Calculated properties

Formula  Functional  Remark  Standard deviation over sites of the Fermi level, counted upwards from the conduction band minimum, at which the ion takes two electrons and parts into a neutral O vacancy and a distant ion (charge +1) [eV]
one F atom replacing one O atom in amorphous In-Ga-Zn oxide (In:Ga:Zn atomic ratio 1:3:6)  HISS  a learned potential made the glass; not checked against measurements; some of the neutral vacancies are shallow in r2SCAN, and may ionise in a larger cell  0.26
F occupying the oxygen site in a-In₂O₃  HISS  a learned potential made the glass; not checked against measurements; the sites that gave a value needn't be typical; some of the neutral vacancies are shallow in r2SCAN, and may ionise in a larger cell  0.27